Computed values

At the revTPSS level, TaReS3Se in P3m1, trigonal shows a theoretical energy gap of 0.00 eV. At the GGA-PBEsol level, BaMgAsF in P4/nmm, tetragonal shows a static ε_r of 14.9. According to HSE, Sr2Ag4Ga2SnSi in C2, monoclinic has a theoretical energy gap of 0.00 eV. At the r²SCAN level, InGa4Sb5 in I-4m2, tetragonal shows a calculated density of 5.538 g/cm^3, a nearest-neighbor distance averaged over all atoms of 2.679 angstrom, a lattice parameter a of 4.397 angstrom, a lattice parameter c of 31.10 angstrom and a mean distance d_avg of the 4 nearest atoms from the Sb site of 2.694 angstrom. According to PET-OMat-S (machine-learned potential), NaPt2Se3 in R-3m, rhombohedral has a G_Hill of 11.85 GPa, a VRH-averaged elastic modulus E of 31.11 GPa, a C11 of 79.81 GPa, a C12 of 26.68 GPa, a C13 of 16.17 GPa and a C33 of 23.09 GPa. According to MACE-MPA-0 (machine-learned potential), TaPd2 in Cmcm, orthorhombic (remark: doubtful) has a G_Hill of 69.42 GPa, a VRH-averaged elastic modulus E of 188.2 GPa, an ω_max(Γ) of the simulation cell of 208.6 cm^-1, a ν_H of 0.355, a longitudinal sound speed in the polycrystalline material of 4.784 km/s and a speed of sound (shear waves, polycrystal) of 2.267 km/s. At the optPBE-vdW level, Ni2AuIn in P4/mmm shows a bulk elastic modulus of 137 GPa. According to GGA-PBEsol, InAl3As4 in Pmm2, orthorhombic has a lowest zone-center optical phonon frequency (negative if imaginary) of 58.39 cm^-1. According to HSE06+D3(BJ), VSn3Se8 in P2/m, monoclinic (remark: doubtful: it relaxed to a cell whose proportions differ from the given one's by over 8%) has an atomic volume of 22.9 Å^3/atom. At the Stillinger-Weber (force field) level, Cd3Zn4Se7 in R3m, rhombohedral (under biaxial strain of -2% in the (0001) plane) shows a lowest zone-center optical phonon frequency (negative if imaginary) of 28.02 cm^-1. According to r2SCAN+rVV10, Na2Pd3O4 in Immm, orthorhombic has an atomic volume of 12.0 Å^3/atom. At the r²SCAN level, RbYF4 in P4/mmm, tetragonal (remark: without LO-TO splitting) shows a highest-frequency Γ mode without LO–TO splitting of 417 cm^-1. According to HSE, RuCu3 in Cmmm, orthorhombic has a DOS near E_F (about ±0.2 eV) of 0.191 states/eV per atom, a G_Hill of 66.80 GPa, a VRH-averaged elastic modulus E of 178.0 GPa, a ν_H of 0.332, a longitudinal sound speed in the polycrystalline material of 5.215 km/s and a speed of sound (shear waves, polycrystal) of 2.613 km/s. According to r²SCAN, CaAg4P2 in Cmmm, orthorhombic (under 5 GPa pressure) has a maximum first-shell bond length around silver of 2.890 angstrom and a volume change of -4.983 %. According to HSE, Rb2NaRhI4Br2 in C2/m, monoclinic (remark: doubtful: it includes the strain energy of another functional's geometry) has a mixing energy relative to Rb2NaRhBr6 and Rb2NaRhI6 in the P-3m1 structure of 2.473 meV atom⁻¹. According to r²SCAN, CdAlPS in R3m has a theoretical lowest direct band-gap energy E_dir of 2.347 eV.